Simulation summary

HSE06-D3(BJ)//r2SCAN+rVV10 predicts that the etch step *In + *AsH2 + HBr(g) → *In-Br + AsH3(g) (HBr turning AsH2 into AsH3; once the site has reacted with 2 HBr) on pristine InAs(110) (periodic slab with a lateral area of 1.57 nm²) (remark: not checked against measurements; a higher saddle may lie on the way; a lower path may exist; the saddle covers only a later part of the step; the saddle covers only part of the step) has a reverse barrier (from the adsorbed products) of 0.49 eV.

HSE06-D3(BJ)//r2SCAN+rVV10 gives the ligand transfer Cl* + Hdmae → dmae* + HCl (dmae = 2-dimethylaminoethoxide), which hands dmae to a top Hf atom (originally bonded to 4 O and 3 Cl) on Cl-covered monoclinic HfO2(-111), 9.2 Cl atoms/nm² (lateral cell area of 1.31 nm²) (remark: r2SCAN+rVV10 missed its lab check on barriers; a far lower form of the product probably exists; a lower path may exist; includes the strain of a crowded layer) a reverse barrier (from the adsorbed products) of 1.59 eV.

rev-vdW-DF2//r2SCAN+rVV10 predicts that the etch step (*Si)Si(OH)3 + H2O(g) → *SiH + Si(OH)4(g) (H2O breaking the last Si-Si back bond; once the site has reacted with 2 H2O) on Si(110), with one H on each top Si atom (1.25 nm² cell) (remark: r2SCAN+rVV10 missed its lab check on barriers; may include the relief of strain in an etched pit) has a reverse barrier (from the adsorbed products) of 3.38 eV.

r2SCAN+rVV10 predicts that the etch step *TiF + *O + HF(g) + HF(g) → *TiF-F + *O-H + HF(g) (HF splitting its H-F bond over TiF and O, with a second HF as the proton's relay) on (001) face of fluorinated anatase TiO2 with a terminal F coverage of 4.7 per nm² (lateral cell area of 1.28 nm²) (remark: not checked against measurements; a higher saddle may lie on the way; the saddle covers only a later part of the step; the saddle covers only part of the step) has a reverse barrier (from an intermediate) of 0.85 eV.